Calculated properties

## amorphous Si3N4 with 4.3 NH2 and 4.3 NH per nm², etch step (*N)3SiF + HF(g) + NH3(g) → (*N)2SiF2 + *NH + NH3(g) (HF breaking the Si-N back bond, with NH3 as the proton's relay), at the Si that starts bonded to F at 1.60, N at 1.73, N at 1.76 and N at 1.78 Å, whose 1.73 Å bond breaks, 1.16 nm² cell
HSE06-D3(BJ)//r2SCAN+rVV10 results
remark: r2SCAN+rVV10 missed its lab check on barriers; a higher saddle may lie on the way; its edge-sharing tetrahedra may be unusually reactive; one patch of a glass that a learned potential made; one site of one small amorphous model; other bonds change too; the surface is metastable, as it has a lower form
ΔETS vs. isolated reactants: -0.08 eV

## a-GeSe2, reaction Se-Se + H2 → Se-H + H-Se of one molecule with one Se-Se bond, lowest-lying among such bonds considered
PBE0-D3(BJ) on r2SCAN+rVV10 geometries results
remark: barely checked against measurements; a learned potential made the glass; probably about 0.2 eV too low, to judge by coupled cluster on molecules; a higher saddle may lie on the way
E(TS) − E(free molecule) − E(empty glass): 1.12 eV

## a-HfSiO4, reaction Hf-O + CH3OH → Hf-OCH3 + H-O of one molecule with one Hf-O bond, lowest-lying among such bonds considered
r2SCAN+rVV10 results
remark: barely checked against measurements; a learned potential made the glass; probably about 0.2 eV too low, to judge by coupled cluster on molecules; the search is unsure in glasses with a metal
E(TS) − E(free molecule) − E(empty glass): -0.70 eV

## Si(110) with every top Si atom bearing a single H, etch step (*Si)(*SiH)2SiI + I(g) → (*SiH)2SiI2 + *Si• (I• breaking the Si-Si back bond), 1.25 nm² surface cell
rev-vdW-DF2//r2SCAN+rVV10 results
remark: r2SCAN+rVV10 missed its lab check on barriers; semilocal DFT tends to lower or remove radicals' barriers; without the halogen atom's spin-orbit coupling
ΔETS (relative to the separated reactants): 0.03 eV

## bond-switching model of amorphous SiO2 at normal density, reaction Si-O + HCl → Si-Cl + H-O of one molecule with one Si-O bond, for one representative 1.62 Å Si–O bond, attacked Si coordinated by 4 O, leaving O by 2 Si, Si–O–Si angle 156°
rev-vdW-DF2 on r2SCAN+rVV10 geometries results
remark: barely checked against measurements; the glass is a bond-switching model; probably about 0.2 eV too low, to judge by coupled cluster on molecules; the attacked bond doesn't fully break
E(TS) − E(free molecule) − E(empty glass): 1.71 eV
Ea (from the molecule's lowest state next to the bond): 2.09 eV

## a-La2O3, reaction La-O + H2 → La-H + H-O of one molecule with one La-O bond, one typical site with d(La–O) = 2.31 Å, CN(attacked La) = 5 O, CN(leaving O) = 4 La, ∠La–O–La = 98°, 103° and 124° to this bond
rev-vdW-DF2 on r2SCAN+rVV10 geometries results
remark: barely checked against measurements; a learned potential made the glass; other bonds change too; probably about 0.2 eV too low, to judge by coupled cluster on molecules; the search is unsure in glasses with a metal; the attacked bond doesn't fully break
E(TS) − E(free molecule) − E(empty glass): 0.85 eV
Ea (from the molecule's lowest state next to the bond): 0.22 eV

## a-TiSi2O6, reaction Si-O + NH3 → Si-NH2 + H-O of one molecule with one Si-O bond, one site chosen for a low-lying TS, bond length 1.66 Å, attacked Si neighbors: 4 O, leaving O neighbors: 1 Si + 1 Ti, Si–O–Ti angle: 142°
rev-vdW-DF2 on r2SCAN+rVV10 geometries results
remark: barely checked against measurements; a learned potential made the glass; other bonds change too; probably about 0.2 eV too low, to judge by coupled cluster on molecules; the search is unsure in glasses with a metal; the highest of 2 saddles; counted from a lower form of the glass
E(TS) − E(free molecule) − E(empty glass): -0.14 eV

## SiO2 (amorphous, Si:OH = 6:1, model formula Si36O75H6), reaction Si-O + HBr → Si-Br + H-O of one molecule with one Si-O bond, at one Si–O–Si linkage of 141°, 1.61 Å breaking bond selected for a low-energy final state, target Si bonded to 4 O, leaving O to 2 Si
r2SCAN on r2SCAN+rVV10 geometries results
remark: barely checked against measurements; the glass is a bond-switching model; probably about 0.2 eV too low, to judge by coupled cluster on molecules
E(TS) − E(free molecule) − E(empty glass): 1.37 eV
Ea (from the molecule's lowest state next to the bond): 1.20 eV

## amorphous Si40O40N18C10H14 cell representing SiOCN with 11 at.% H, reaction Si-N + H2S → Si-SH + H-N of one molecule with one Si-N bond, at one 1.74 Å bond picked for a low transition state, with the attacked Si bonded to 1 O, 1 N and 2 C, and the leaving N to 1 H and 2 Si at angles of 113° and 121° to the bond
rev-vdW-DF2 on r2SCAN+rVV10 geometries results
remark: barely checked against measurements; the glass is a bond-switching model; probably about 0.2 eV too low, to judge by coupled cluster on molecules; the attacked bond doesn't fully break
E(TS) − E(free molecule) − E(empty glass): 0.34 eV
Ea (from the molecule's lowest state next to the bond): 0.72 eV

## amorphous Si4O5N2, reaction Si-N + HBr → Si-Br + H-N of one molecule with one Si-N bond, at one 1.75 Å bond picked for a low product, with the attacked Si bonded to 2 O and 2 N, and the leaving N to 3 Si at angles of 88° and 137° to the bond
r2SCAN on r2SCAN+rVV10 geometries results
remark: barely checked against measurements; a learned potential made the glass; probably about 0.2 eV too low, to judge by coupled cluster on molecules
E(TS) − E(free molecule) − E(empty glass): 0.93 eV
Ea (from the molecule's lowest state next to the bond): 0.86 eV

## amorphous GeSe, reaction Ge-Ge + HF → Ge-F + H-Ge of one molecule with one Ge-Ge bond, mean over 3 typical bonds
r2SCAN on r2SCAN+rVV10 geometries results
remark: barely checked against measurements; a learned potential made the glass; probably about 0.2 eV too low, to judge by coupled cluster on molecules; many such bonds gave no path
E(TS) − E(free molecule) − E(empty glass): 1.61 eV
Ea (from the molecule's lowest state next to the bond): 1.63 eV

## Si22C22O33H66 supercell representing low-k OSG (SiCOH) with one terminal methyl per Si, reaction Si-CH3 + HBr → Si-Br + CH4 of one molecule with one Si-CH3 bond, 3 typical bonds, averaged
PBE0-D3(BJ) on r2SCAN+rVV10 geometries results
remark: barely checked against measurements; the glass is a bond-switching model; probably about 0.2 eV too low, to judge by coupled cluster on molecules
E(TS) − E(free molecule) − E(empty glass): 1.58 eV
Ea (from the molecule's lowest state next to the bond): 1.83 eV